Crystal, Space group, Method, Th 6d electron count per atom (filled states), Centre of gravity of the occupied Th 6d states with respect to the Fermi energy [eV], Th 5f electron count per atom (filled states), Centre of gravity of the occupied Th 5f states with respect to the Fermi energy [eV], V 3d electron count per atom (filled states), Centre of gravity of the occupied V 3d states with respect to the Fermi energy [eV]
intermetallic ThV₂Al₂₀, Fd-3m, r2SCAN, 3.2, -3.41, 0.8, -1.02, 4.3, -2.18